| Crystal | Case | Method | Remark | Result |
|---|---|---|---|---|
| methylated amorphous SiO2 (a model of SiOCH), with 2.8 Si-CH3 and 1.4 OH per nm² | reaction C-H* + RuO4 → C-(RuO4·H)* at a full inhibitor layer of 1,3-dimethylimidazol-2-ylidene (bound by IMe + H* → C5H9N2*; 0.7 per nm²), 1.45 nm² cell | rev-vdW-DF2//r²SCAN+rVV10 | not checked against measurements; an unconfirmed saddle; one patch of a glass that a learned potential made; the slab may have a lower form | transition-state energy (relative to the separated reactants) 0.76 eV; activation barrier (from the adsorbed state) 1.11 eV; shift of the transition-state energy by the inhibitor (inhibited less uninhibited surface, each at its best site) -0.06 eV |
| amorphous HfO2 with 6.7 OH per nm² | reaction OH* + AcOH → OAc* + H2O (AcOH = acetic acid), 1.19 nm² cell | HSE06-D3(BJ)//r²SCAN+rVV10 | r2SCAN+rVV10 missed its lab check on barriers; one patch of a glass that a learned potential made | activation barrier (from the adsorbed state) 0.21 eV; transition-state energy (relative to the separated reactants) -1.10 eV |
| three-Ga-backed N dangling-bond trap near the Al2O3-on-Al0.25Ga0.75N(0001) interface | 1.0 Å into the Al0.25Ga0.75N from interface 2, the N face, (000-1), of Al0.25Ga0.75N against Al2O3, total charge 0, reaction: N-H + H′2 → N-H′ + HH′ | r²SCAN + harmonic transition-state theory | one path at one site in one model; only H's modes are counted, with one too many at the saddle; no tunnelling; not checked against measurements | kinetic isotope effect on the forward rate, hydrogen over deuterium (at 125 °C) 2.0; kinetic isotope effect on the forward rate, hydrogen over deuterium (at 400 °C) 1.5; kinetic isotope effect on the reverse rate, hydrogen over deuterium (at 125 °C) 2.0; kinetic isotope effect on the reverse rate, hydrogen over deuterium (at 400 °C) 1.5 |
| gas-phase reaction Al(C2H5)2Cl → Al(C2H5)2 + Cl | - | a collision-limit estimate on CCSD(T)//PBE0-D3(BJ) with Lindemann falloff | not checked against measurements | log10 of an upper bound on the rate constant in s⁻¹ (300 °C, in 100 Pa of N2) -29.5 |
| amorphous InGaZnO4 | Ga atom (neighbours O at 1.88, 1.89, 2.08 and 2.22 Å; H at 1.54 Å; nearest metal Zn at 2.90 Å; 1.54 Å from the defect) at interstitial H (charge -1; as H on metal; nearest metals Ga at 1.5 Å, Zn at 2.3 Å, Ga at 2.5 Å, Ga at 2.9 Å and Zn at 3.0 Å) | DFT-r2SCAN | not checked against measurements; a learned potential made the glass; the structure isn't a minimum in HSE06; usually not the lowest form at this charge; without the cell's charged background, about 0.2 eV higher per unit of positive charge; with the core hole its sign may differ | initial-state Ga 1s binding-energy shift (relative to its element's mean in the defect-free film) -0.04 eV; initial-state Ga 1s binding-energy shift (relative to the same atom without the defect) -0.04 eV |
| a-InGaO (In:Ga = 1:1) | Ga atom (bonded to 5 O and 1 H; to 5 O without the defect; 1.97 Å from the defect) at interstitial H (charge -1; as H on metal; nearest metals Ga at 1.6 Å, Ga at 2.0 Å, Ga at 2.8 Å, In at 3.2 Å and In at 3.2 Å) | DFT-r2SCAN | such values missed their lab check; a learned potential made the glass; usually not the lowest form at this charge | quadrupole coupling C_Q of ⁷¹Ga 15.3 MHz; field-gradient asymmetry η 0.25 |
| wurtzite Al0.75Sc0.25N with Ca on 4.17% of the cation sites and O on 4.17% of the anion sites | stress-free, one quasi-random Al34Sc12Ca2N46O2 cell | r²SCAN+rVV10 | - | effective coordination number of N 3.7; mean bond length of N 1.934 Å; effective coordination number of O 3.2; mean bond length of O 1.892 Å |
| acac/Ru(10-11) | 1.59 nm² cell, acac: acetylacetonate | RPBE//rev-vdW-DF2 | not checked against measurements | mean formation energy per adsorbate (0.6 per nm², against CH4(g), H2O(g) and H2(g)) 5.69 eV; mean formation energy per adsorbate (1.3 per nm², against CH4(g), H2O(g) and H2(g)) 5.74 eV; mean formation energy per adsorbate (1.9 per nm², against CH4(g), H2O(g) and H2(g)) 5.79 eV; mean formation energy per adsorbate (2.5 per nm², against CH4(g), H2O(g) and H2(g)) 6.17 eV; mean formation energy per adsorbate (3.2 per nm², against CH4(g), H2O(g) and H2(g)) 6.34 eV; mean formation energy per adsorbate (3.8 per nm², against CH4(g), H2O(g) and H2(g)) 6.84 eV |